Simulation summary

Formula  Symmetry  Method  Lowest optical phonon at the zone centre (negative if imaginary) [cm⁻¹]
SnTe₂  P3̄m1  rev-vdW-DF2  95.35
RuCu3Al8  C222  PET-MAD-S 1.6 (machine-learned potential)  53.42
KLaHf₂O₆  Amm2  MACE-MPA-0 (machine-learned potential)  -30.87
Sn₄Ge₉C₃  P3m1  r²SCAN  28.03